| Formula | Space group | Case | Functional | Calculated Eg [eV] |
|---|---|---|---|---|
| (110)-oriented La2O surface | P4/mmm | 7.7 Å thick layer | HSE06 | 0.00 |